* Ca(NH2SO3)2·4H2O (C2/c): r²SCAN+rVV10 shifted to the HSE06 gap refractive index at 589 nm normal to the ab plane 1.55, refractive index along the a axis at 589 nm 1.57, refractive index along the b axis at 589 nm 1.57
* Ta3AgO8 (Ibam, orthorhombic): r²SCAN shifted to the HSE06 gap refractive index along the a axis at 589 nm 2.37, refractive index along the b axis at 589 nm 2.34, refractive index at 589 nm for light polarized along c 2.27